Calculated properties

N12 run on In4AsNSb2 (Pm, No. 6) finished: E_mix (ref. In2AsSb and In2NSb, both Pmc21) = 46.05 meV atom⁻¹